Compound, Symmetry, System, Method, Result
Ti2SnS5Se, P3m1, -, optB88-vdW, density of states within about 0.2 eV of the Fermi energy 0.151 states/eV per atom
Zn4GaSi, Pmmm, -, LDA, density of states within about 0.2 eV of the Fermi energy 0.321 states/eV per atom
Cu2Al, Fm-3m, -, rSCAN, density of states within about 0.2 eV of the Fermi energy 0.377 states/eV per atom; Fermi velocity averaged over the Fermi surface 11.41 10⁵ m/s
GaBAsSb, Pmm2, pressurized to 6 GPa, PBEsol, density of states within about 0.2 eV of the Fermi energy 0.071 states/eV per atom
In2BNAs2, Cm, -, AM05, density of states within about 0.2 eV of the Fermi energy 0.084 states/eV per atom
TiNi6Cd, P4/mmm, -, N12, density of states within about 0.2 eV of the Fermi energy 1.117 states/eV per atom; spin polarization around the Fermi energy -26.83 %; maximum site-projected spin moment 0.145 Bohr magnetons
SnSiGe2, R3m, under biaxial strain of -1.5% in the (0001) plane, GAM, "density of states within about 0.2 eV of the Fermi energy 0.049 states/eV per atom; strain energy 5.459 meV atom⁻¹; average in-plane normal stress (+ tensile, − compressive) -2.023 GPa"
TaHf2W3, P4/mmm, on the lattice of TaNb2W3, r²SCAN, density of states within about 0.2 eV of the Fermi energy 1.166 states/eV per atom